| formula | case | functional | remark | In 1s binding energy shift in the initial-state approximation, relative to the In mean in the pristine film [eV] | initial-state In 1s core-level shift (CLS) from the same atom's binding energy in the pristine structure [eV] |
|---|---|---|---|---|---|
| amorphous In-Zn-O with In:Zn = 5:1 | In atom (bonded to 4 O; to 5 O without the defect; 2.70 Å from the defect) at interstitial H (charge -1; as a hydroxyl; nearest metals In at 2.7 Å, In at 2.7 Å, In at 2.9 Å, In at 3.3 Å and In at 3.3 Å) | DFT (r2SCAN) | not checked against measurements; a learned potential made the glass; metals trap two of the electrons, and in HSE06 such forms are almost never as stable as charge +1; includes a lasting rearrangement of the glass; without the cell's charged background, about 0.2 eV higher per unit of positive charge; with the core hole its sign may differ | 0.28 | 0.34 |
| amorphous phase of In-Ga-Zn-O with 3:1:1 cation stoichiometry | In atom (bonded to 6 O; to 5 O without the defect; 3.77 Å from the defect) at an O vacancy holding one H (charge -1; as H on metal; the missing O was bonded to 2 In and 2 Zn; nearest metals Zn at 1.7 Å, In at 2.2 Å, Zn at 2.3 Å, In at 2.6 Å and Zn at 3.7 Å) | DFT (r2SCAN) | not checked against measurements; a learned potential made the glass; it may ionize in a larger cell; metals trap two of the electrons, and in HSE06 such forms are almost never as stable as charge +1; without the cell's charged background, about 0.2 eV higher per unit of positive charge; with the core hole its sign may differ | 0.07 | 0.10 |
| amorphous In-Zn-O with In:Zn = 2:1 | In atom (bonded to 6 O; to 4 O without the defect; 3.94 Å from the defect) at an O vacancy holding one H (charge +1; as H on metal; the missing O was bonded to 3 In; nearest metals In at 2.0 Å, In at 2.3 Å, In at 3.4 Å, In at 3.6 Å and In at 3.8 Å) | DFT (r2SCAN) | not checked against measurements; a learned potential made the glass; without the cell's charged background, about 0.2 eV higher per unit of positive charge; with the core hole its sign may differ | -0.13 | -0.29 |
| amorphous phase of In-Ga-Zn-O with 2:1:2 cation stoichiometry | In atom (with a share of the trapped electrons; neighbours O at 2.11, 2.13, 2.14 and 2.39 Å; nearest metal Ga at 3.00 Å; 1.9 Å from the defect) at an O vacancy (charge 0; the missing O was bonded to 2 In and 2 Ga; nearest metals In at 1.9 Å, Ga at 2.1 Å, Ga at 2.2 Å, In at 2.4 Å and Zn at 2.9 Å) | DFT (r2SCAN) | not checked against measurements; a learned potential made the glass; it may ionize in a larger cell; with the core hole its sign may differ | -0.01 | 0.21 |
| amorphous phase of In-Ga-Zn-O with 3:2:1 cation stoichiometry | In atom (neighbours O at 2.12, 2.12, 2.14, 2.18 and 2.19 Å; nearest metal In at 3.10 Å; 3.3 Å from the defect) at interstitial H (charge +1; as a hydroxyl; nearest metals In at 2.4 Å, In at 2.6 Å, Ga at 3.0 Å, In at 3.1 Å and In at 3.3 Å) | DFT (r2SCAN) | not checked against measurements; a learned potential made the glass; without the cell's charged background, about 0.2 eV higher per unit of positive charge; with the core hole its sign may differ | 0.26 | 0.14 |
| amorphous In-Ga-O with In:Ga = 1:2 | In atom (bonded to 5 O; to 6 O without the defect; 3.42 Å from the defect) at interstitial H (charge +1; as a hydroxyl; nearest metals Ga at 2.3 Å, Ga at 2.4 Å, In at 2.8 Å, Ga at 3.0 Å and Ga at 3.0 Å) | DFT (r2SCAN) | not checked against measurements; a learned potential made the glass; without the cell's charged background, about 0.2 eV higher per unit of positive charge; with the core hole its sign may differ | 0.28 | 0.06 |
| amorphous In-Ga-O with In:Ga = 1:1 | In atom (bonded to 5 O; 3.52 Å from the defect) at an O vacancy holding one H (charge -1; as H on metal; the missing O was bonded to 4 In; nearest metals In at 2.0 Å, In at 2.1 Å, In at 2.3 Å, In at 2.4 Å and In at 3.8 Å) | DFT (r2SCAN) | not checked against measurements; a learned potential made the glass; it may ionize in a larger cell; metals trap two of the electrons, and in HSE06 such forms are almost never as stable as charge +1; without the cell's charged background, about 0.2 eV higher per unit of positive charge; with the core hole its sign may differ | 0.26 | 0.02 |
| InGaZnO4 with an amorphous structure | In atom (neighbours O at 2.06, 2.08, 2.11, 2.18 and 2.18 Å; nearest metal Zn at 3.24 Å; 2.16 Å from the defect) at an O vacancy (charge +2; the missing O was bonded to 2 In and 2 Ga; nearest metals In at 2.2 Å, Ga at 2.3 Å, Ga at 2.4 Å, In at 2.7 Å and Ga at 3.3 Å) | DFT (r2SCAN) | not checked against measurements; a learned potential made the glass; without the cell's charged background, about 0.2 eV higher per unit of positive charge; with the core hole its sign may differ | 0.31 | 0.60 |
| amorphous In-Ga-O with In:Ga = 3:1 | In atom (bonded to 6 O; 3.94 Å from the defect) at interstitial H (charge -1; as a hydroxyl; nearest metals In at 2.3 Å, In at 2.4 Å, In at 2.7 Å, In at 2.9 Å and In at 2.9 Å) | DFT (r2SCAN) | not checked against measurements; a learned potential made the glass; metals trap two of the electrons, and in HSE06 such forms are almost never as stable as charge +1; without the cell's charged background, about 0.2 eV higher per unit of positive charge; with the core hole its sign may differ | -0.68 | 0.11 |
| amorphous phase of In-Ga-Zn-O with 2:1:3 cation stoichiometry | In atom (with a share of the trapped electrons; neighbours O at 2.16, 2.18, 2.23 and 2.39 Å; nearest metal Zn at 2.67 Å; 2.56 Å from the defect) at an O vacancy holding one H (charge -1; as H on metal; the missing O was bonded to 3 In; nearest metals In at 2.1 Å, In at 2.6 Å, In at 2.6 Å, Ga at 2.6 Å and Ga at 3.1 Å) | DFT (r2SCAN) | not checked against measurements; a learned potential made the glass; the structure isn't a minimum in HSE06; it may ionize in a larger cell; metals trap two of the electrons, and in HSE06 such forms are almost never as stable as charge +1; without the cell's charged background, about 0.2 eV higher per unit of positive charge; with the core hole its sign may differ | -0.19 | -0.01 |
| amorphous In-Ga oxide (In:Ga = 2:1) | In atom (bonded to 5 O; to 6 O without the defect; 2.17 Å from the defect) at an O vacancy (charge +2; the missing O was bonded to 3 In; nearest metals In at 2.2 Å, In at 2.3 Å, In at 2.5 Å, In at 3.4 Å and In at 3.4 Å) | DFT (r2SCAN) | not checked against measurements; a learned potential made the glass; without the cell's charged background, about 0.2 eV higher per unit of positive charge; with the core hole its sign may differ | 0.30 | 0.65 |
| amorphous phase of In-Ga-Zn-O with 4:1:1 cation stoichiometry | In atom (bonded to 6 O; 3.09 Å from the defect) at interstitial H (charge -1; as H on metal; nearest metals In at 1.8 Å, In at 3.1 Å, In at 3.4 Å, In at 3.5 Å and In at 3.5 Å) | DFT (r2SCAN) | not checked against measurements; a learned potential made the glass; usually not the lowest form at this charge; without the cell's charged background, about 0.2 eV higher per unit of positive charge; with the core hole its sign may differ | 0.15 | 0.07 |